Simulation summary

Compound & Functional & Energy from the start [eV] \\
\hline
Si: the Si(001) surface with 1 Cl, 1 F and 2 H added, structure 457717 & PBEsol & 0.02 \\
HfO2: monoclinic HfO2 with 1 Mg and 1 O added, in charge state +2, structure ecaf98 & PBEsol & -0.31 \\